Task: estimate the r2SCAN+SOC result for electrons in LaP7 [P21/c] (remark: The undoped crystal's own electrons and holes change the coefficient by 10 μV/K or more up to 10¹⁸ per cm³ at 900 K, and the second set's often at heavier doping and lower temperature too. Those values hang on the gap, and on giving electrons and holes the same relaxation time. r2SCAN usually makes a gap too narrow. HSE06 gives these bands a gap of 1.43 eV).
Answer: Seebeck coefficient at 900 K and a carrier concentration of 1e+18 cm⁻³ -526 uV/K, Seebeck coefficient at 900 K and a carrier concentration of 1e+19 cm⁻³ -480 uV/K, Seebeck coefficient at 900 K and a carrier concentration of 1e+20 cm⁻³ -287 uV/K and Seebeck coefficient at 900 K and a carrier concentration of 1e+21 cm⁻³ -106 uV/K

Task: estimate the r2SCAN+SOC result for holes in Ag3In(PO4)2 [C2/m].
Answer: Seebeck coefficient at 900 K and a carrier concentration of 1e+18 cm⁻³ 790 uV/K, Seebeck coefficient at 900 K and a carrier concentration of 1e+19 cm⁻³ 593 uV/K, Seebeck coefficient at 900 K and a carrier concentration of 1e+20 cm⁻³ 394 uV/K and Seebeck coefficient at 900 K and a carrier concentration of 1e+21 cm⁻³ 192 uV/K

Task: estimate the HSE06+SOC result for holes in InAl2N3 [Cc].
Answer: Seebeck coefficient at 900 K and a carrier concentration of 1e+18 cm⁻³ 799 uV/K, Seebeck coefficient at 900 K and a carrier concentration of 1e+19 cm⁻³ 601 uV/K, Seebeck coefficient at 900 K and a carrier concentration of 1e+20 cm⁻³ 403 uV/K and Seebeck coefficient at 900 K and a carrier concentration of 1e+21 cm⁻³ 212 uV/K

Task: estimate the r2SCAN+SOC result for holes in KNaThF6 [P-3] (remark: The holes are so heavy that they may hop rather than move in bands, which the calculation assumes).
Answer: Seebeck coefficient at 900 K and a carrier concentration of 1e+18 cm⁻³ 880 uV/K, Seebeck coefficient at 900 K and a carrier concentration of 1e+19 cm⁻³ 681 uV/K, Seebeck coefficient at 900 K and a carrier concentration of 1e+20 cm⁻³ 483 uV/K and Seebeck coefficient at 900 K and a carrier concentration of 1e+21 cm⁻³ 283 uV/K

Q: What does r2SCAN+SOC give for holes in alpha-Li3BN2?
A: The Seebeck coefficient at 900 K and a carrier concentration of 1e+18 cm⁻³ is 786 uV/K, the Seebeck coefficient at 900 K and a carrier concentration of 1e+19 cm⁻³ is 588 uV/K, the Seebeck coefficient at 900 K and a carrier concentration of 1e+20 cm⁻³ is 390 uV/K and the Seebeck coefficient at 900 K and a carrier concentration of 1e+21 cm⁻³ is 194 uV/K.

Task: estimate the HSE06+SOC result for electron carriers in C12H12CdN12 [P-1].
Answer: Seebeck coefficient at 900 K and a carrier concentration of 1e+18 cm⁻³ -754 uV/K, Seebeck coefficient at 900 K and a carrier concentration of 1e+19 cm⁻³ -556 uV/K, Seebeck coefficient at 900 K and a carrier concentration of 1e+20 cm⁻³ -358 uV/K and Seebeck coefficient at 900 K and a carrier concentration of 1e+21 cm⁻³ -161 uV/K

Task: estimate the r2SCAN+SOC result for electrons in Ag2Ta4O11 [R-3c].
Answer: Seebeck coefficient at 900 K and a carrier concentration of 1e+18 cm⁻³ -660 uV/K, Seebeck coefficient at 900 K and a carrier concentration of 1e+19 cm⁻³ -463 uV/K, Seebeck coefficient at 900 K and a carrier concentration of 1e+20 cm⁻³ -276 uV/K and Seebeck coefficient at 900 K and a carrier concentration of 1e+21 cm⁻³ -123 uV/K

Task: estimate the HSE06+SOC result for electron carriers in PbS2 [Pa-3].
Answer: Seebeck coefficient at 900 K and a carrier concentration of 1e+18 cm⁻³ -518 uV/K, Seebeck coefficient at 900 K and a carrier concentration of 1e+19 cm⁻³ -559 uV/K, Seebeck coefficient at 900 K and a carrier concentration of 1e+20 cm⁻³ -365 uV/K and Seebeck coefficient at 900 K and a carrier concentration of 1e+21 cm⁻³ -174 uV/K

Task: estimate the r2SCAN+SOC result for electron carriers in Ca5Sb3F [I4/mcm] (remark: The undoped crystal's own electrons and holes change the coefficient by 10 μV/K or more up to 10¹⁸ per cm³ at 600 K and up to 10¹⁹ at 900 K, and the second set's often at heavier doping and lower temperature too. Those values hang on the gap, and on giving electrons and holes the same relaxation time. r2SCAN usually makes a gap too narrow. HSE06 gives these bands a gap of 0.81 eV).
Answer: Seebeck coefficient at 900 K and a carrier concentration of 1e+18 cm⁻³ -77 uV/K, Seebeck coefficient at 900 K and a carrier concentration of 1e+19 cm⁻³ -435 uV/K, Seebeck coefficient at 900 K and a carrier concentration of 1e+20 cm⁻³ -283 uV/K and Seebeck coefficient at 900 K and a carrier concentration of 1e+21 cm⁻³ -108 uV/K

Task: estimate the HSE06+SOC result for electron carriers in SrP2O6 [P21/c].
Answer: Seebeck coefficient at 900 K and a carrier concentration of 1e+18 cm⁻³ -551 uV/K, Seebeck coefficient at 900 K and a carrier concentration of 1e+19 cm⁻³ -354 uV/K and Seebeck coefficient at 900 K and a carrier concentration of 1e+20 cm⁻³ -171 uV/K

Task: estimate the HSE06+SOC result for holes in Zn3P2S8 [P-4n2].
Answer: Seebeck coefficient at 900 K and a carrier concentration of 1e+18 cm⁻³ 715 uV/K, Seebeck coefficient at 900 K and a carrier concentration of 1e+19 cm⁻³ 517 uV/K, Seebeck coefficient at 900 K and a carrier concentration of 1e+20 cm⁻³ 323 uV/K and Seebeck coefficient at 900 K and a carrier concentration of 1e+21 cm⁻³ 151 uV/K

Task: estimate the HSE06+SOC result for holes in SrBi2ZrO6 [R3] (remark: The holes are so heavy that they may hop rather than move in bands, which the calculation assumes).
Answer: Seebeck coefficient at 900 K and a carrier concentration of 1e+18 cm⁻³ 803 uV/K, Seebeck coefficient at 900 K and a carrier concentration of 1e+19 cm⁻³ 604 uV/K, Seebeck coefficient at 900 K and a carrier concentration of 1e+20 cm⁻³ 406 uV/K and Seebeck coefficient at 900 K and a carrier concentration of 1e+21 cm⁻³ 203 uV/K

Task: estimate the r2SCAN+U+SOC result for electron carriers in CoAsO4 [I41md].
Answer: Seebeck coefficient at 900 K and a carrier concentration of 1e+18 cm⁻³ -800 uV/K, Seebeck coefficient at 900 K and a carrier concentration of 1e+19 cm⁻³ -602 uV/K, Seebeck coefficient at 900 K and a carrier concentration of 1e+20 cm⁻³ -406 uV/K and Seebeck coefficient at 900 K and a carrier concentration of 1e+21 cm⁻³ -224 uV/K

Q: What does r2SCAN+SOC give for holes in BiInO4 [P2/c] (remark: The undoped crystal's own electrons and holes change the coefficient by 10 μV/K or more up to 10¹⁹ per cm³ at 300 K, up to 10²⁰ at 600 K and up to 10²¹ at 900 K, and the second set's often at heavier doping and lower temperature too. Those values, of which some even have their sign reversed, hang on the gap, and on giving electrons and holes the same relaxation time. r2SCAN usually makes a gap too narrow. HSE06 gives these bands a gap of 1.16 eV)?
A: The Seebeck coefficient at 900 K and a carrier concentration of 1e+18 cm⁻³ is -130 uV/K, the Seebeck coefficient at 900 K and a carrier concentration of 1e+19 cm⁻³ is -131 uV/K, the Seebeck coefficient at 900 K and a carrier concentration of 1e+20 cm⁻³ is -49 uV/K and the Seebeck coefficient at 900 K and a carrier concentration of 1e+21 cm⁻³ is 266 uV/K.

Task: estimate the HSE06+SOC result for holes in ScAgGe [P-62m].
Answer: Seebeck coefficient at 900 K and a carrier concentration of 1e+18 cm⁻³ 7 uV/K, Seebeck coefficient at 900 K and a carrier concentration of 1e+19 cm⁻³ 7 uV/K, Seebeck coefficient at 900 K and a carrier concentration of 1e+20 cm⁻³ 14 uV/K and Seebeck coefficient at 900 K and a carrier concentration of 1e+21 cm⁻³ 58 uV/K

Q: What does r2SCAN+SOC give for holes in AgScP2S6 [P-31c]?
A: The Seebeck coefficient at 900 K and a carrier concentration of 1e+18 cm⁻³ is 833 uV/K, the Seebeck coefficient at 900 K and a carrier concentration of 1e+19 cm⁻³ is 634 uV/K, the Seebeck coefficient at 900 K and a carrier concentration of 1e+20 cm⁻³ is 436 uV/K and the Seebeck coefficient at 900 K and a carrier concentration of 1e+21 cm⁻³ is 237 uV/K.